First-principles data

crystal & system & method & mean length of the Sc atom's bonds to the host (in the top atomic layer) [Å] & mean length of the Sc atom's bonds to the host (in the second atomic layer) [Å] & mean length of the Sc atom's bonds to the host (in the third atomic layer) [Å] & mean length of the Sc atom's bonds to the host (in the fourth atomic layer) [Å] & mean length of the Sc atom's bonds to the host (in the fifth atomic layer) [Å] \\
\hline
GaN(11-20) clean surface & neutral Sc atom on Ga's site, 1.14 nm² surface cell & r2SCAN+rVV10 & 2.03 & 2.06 & 2.07 & 2.05 & 2.06 \\